Calculated properties

- P on Mo's site in amorphous Mo2C, mean over sites: PBEsol on r²SCAN geometries (remark: not checked against measurements; a learned potential made the glass; some hops end in hardly any well; some hops differ from the host atom's; sites were chosen for an easy hop of the host's atom) excess activation energy of vacancy-mediated hopping over Mo's own (hop barrier difference less vacancy binding) 0.71 eV